When the RuCuAl2(110) surface in Fm-3m (slab thickness = 8.4 Å) is calculated with DFT (PBEsol), the surface energy is 1.6 J/m2.
When the CsRb2LaF6(010) surface in C2/m (slab thickness = 7.0 Å) is calculated with HSE06 hybrid DFT, the electron affinity is 1.0 eV.